DFT results

Task: estimate the DFT-PBEsol result for the (110) facet of chalcopyrite MgSiN2 (I-42d, No. 122) (8.1 Å film).
Answer: VBM depth below vacuum 5.35 eV

Task: estimate the DFT-PBE result for the (110) facet of chalcopyrite AlCuS2 (5.7 Å film).
Answer: VBM depth below vacuum 5.70 eV

Q: What does DFT-PBEsol give for the (100) facet of rutile-type SiO2 (6.3 Å film)?
A: The VBM depth below vacuum is 8.74 eV.
When SiO2 (amorphous) is measured, the ionisation energy is 9.4 eV.

Q: What does HSE06@PBE give for a 2D form of AsSbSTe2 (under +1.5% of biaxial strain in its plane) (remark: doubtful)?
A: The VBM depth below vacuum is 6.10 eV.